Sr2CdAu (space group Amm2), on the lattice of Sr2MgAu
functional: WC
computed band gap: 0.00 eV